Computed values

[BEEF-vdW] monoclinic Ag3Ga2BiSe6 (space group C2/m): volume = 23.1 Å³/atom
[PBEsol+DMFT] trigonal FeCoRuGe (space group P3m1), ordered, space group P3m1, 67% unlike pairs: largest lasting moment of a d shell in the paramagnet = 2.678 μB, largest instantaneous moment of a d shell = 2.862 μB